In1 Sc3 Se6 (P2, #3) | r²SCAN+rVV10 | atomic volume: 24.4 Å³ per atom
Al1 In1 N4 Zn3 (P21/c, #14) | r2SCAN meta-GGA | mass density: 6.29 g/cc | E_compound − E_competing phases: 51 meV per atom | energy of cohesion: 3.63 eV/atom
Cu4 Er1 Ge4 Y3 (P3m1, #156) | r²SCAN+rVV10 | modulus of elasticity in shear: 54 GPa | modulus of elasticity: 135 GPa
Al1 Li1 O8 Se2 (C2/m, #12) | r2SCAN meta-GGA | calculated electronic band gap: 3.89 eV
In2 Ni1 Te4 (P-3m1, #164) | r2SCAN meta-GGA | formation enthalpy: -0.34 eV/atom
Al3 Cu2 Ni8 Ta2 Zn5 (R-3m, #166) | r2SCAN meta-GGA | net spin moment: 0.00 μB per atom
Sc2 Se3 (Fddd, #70) | r2SCAN meta-GGA | net spin moment: 0.00 μB per atom
Cr2 Nb1 O6 (P21, #4) | r²SCAN+U | formation enthalpy: -2.52 eV/atom
Co4 Fe9 (I4/m, #87), (210) face | r2SCAN meta-GGA | WF: 4.32 eV
Nb2 O9 V4 (P-3c1, #165), (10-12) face | r2SCAN meta-GGA | surface energy σ: 1.63 J/m^2
Co3Cu5 (R-3m) | DFT (PBEsol) | formation enthalpy: 0.04 eV/atom
I1 S1 V1 (P21/m, #11), (001) face | r²SCAN+rVV10 | ionisation energy: 5.43 eV
Fe2Pd3Zn (Cmmm) | r2SCAN meta-GGA | mass density: 9.86 g/cc | E_compound − E_competing phases: 55 meV per atom | energy of cohesion: 4.08 eV/atom | electronic density of states at the Fermi level N(EF): 0.50 per eV per atom
Ir3 O20 Ru2 Si2 Ti3 (Cmm2, #35) | r²SCAN+U | compression modulus: 273 GPa
Ti2GaN MAX phase | r2SCAN meta-GGA | mass density: 5.78 g/cc | E_compound − E_competing phases: -41 meV per atom | energy of cohesion: 5.57 eV/atom | electronic density of states at the Fermi level N(EF): 0.41 per eV per atom [experimental value: density = 5.75 g/cm³ (theoretical density from lattice parameters)]
Cd2 O7 Sr1 Te2 (C2, #5) | r2SCAN meta-GGA | atomic volume: 15.6 Å³ per atom
Ru1 Sb1 Tc5 (P21/m, #11), ISPIN = 1 | r2SCAN meta-GGA | formation enthalpy: 0.00 eV/atom
Cs4 N1 Na1 Pb1 S3 (P1, #1) | r2SCAN meta-GGA | mass density: 4.02 g/cc | E_compound − E_competing phases: 63 meV per atom | energy of cohesion: 3.00 eV/atom
Cr1 Sn4 Ti2 (P21/m, #11), ISPIN = 1 | r2SCAN meta-GGA | calculated electronic band gap: 0.00 eV
Hf3In2Ga (P21) | r2SCAN meta-GGA | net spin moment: 0.00 μB per atom
As3 Au5 Ge2 (P-1, #2) | r²SCAN+rVV10 | E_compound − E_competing phases: 23 meV per atom | energy of cohesion: 3.68 eV/atom | electronic density of states at the Fermi level N(EF): 0.20 per eV per atom
Ga1 O2 Sr3 (Cmcm, #63) | r2SCAN meta-GGA | mass density: 4.78 g/cc | E_compound − E_competing phases: 161 meV per atom | energy of cohesion: 4.31 eV/atom | electronic density of states at the Fermi level N(EF): 0.18 per eV per atom
Ca1 Ir2 O5 (Pnma, #62) | r2SCAN meta-GGA | mass density: 9.50 g/cc | E_compound − E_competing phases: 126 meV per atom | energy of cohesion: 5.23 eV/atom | electronic density of states at the Fermi level N(EF): 0.36 per eV per atom
P4 Ru3 (P21/m, #11) | r²SCAN+rVV10 | net spin moment: 0.00 μB per atom
Ge2 Sb5 Sn2 (P-3m1, #164) | r²SCAN+rVV10 | mass density: 6.77 g/cc | E_compound − E_competing phases: 79 meV per atom | energy of cohesion: 3.15 eV/atom | electronic density of states at the Fermi level N(EF): 0.30 per eV per atom
Cr3Ni3Pd (C2/m) | r2SCAN meta-GGA | atomic volume: 12.3 Å³ per atom
As1 Fe1 Ge1 Sr1 Zn1 (P4/nmm, #129) | r2SCAN meta-GGA | largest atomic magnetic moment: 2.43 μ_B | Js: 0.00 T | absolute spin polarisation at the Fermi level: 0.00 % | FM stabilisation energy against the most favourable competing order: -100.3 meV per magnetic atom
O6 Ru1 Y2 (P-3m1, #164) | r2SCAN meta-GGA (remark: the magnetic order is undecided) | net spin moment: 0.22 μB per atom
Ba2GeO3 (P63) | r2SCAN meta-GGA | formation enthalpy: -2.42 eV/atom
Li2BeGeO4 (C2221) | AFQMC on cohesion (with the RPA's size correction) | E_coh (AFQMC): 5.14 eV/atom | relative correlation contribution to the cohesive energy: 32 %
B2 O3 (Cmcm, #63) | r²SCAN+rVV10 | formation enthalpy: -2.54 eV/atom [experimental value: B2 O3 (phase not stated): formation enthalpy = -302 kcal/mol (298 K, crystalline)]
Tc9Ge (Amm2) | r2SCAN meta-GGA | compression modulus: 303 GPa